Computed values

interstitial H near the interface of SiO2 on 4H-SiC(1-100), 0.1 Å into the 4H-SiC from interface 1, bonded to 1 O at charge +1, bonded to 1 O at charge -1
functional: HISS
remark: one site in one model; the H stays a proton, with its electrons on the stack's own atoms; its depth differs with its charge; the same calculation in HSE06 missed its lab check
Fermi level above the 4H-SiC VBM at which charge states 0 and -1 have equal formation energy: 2.93 eV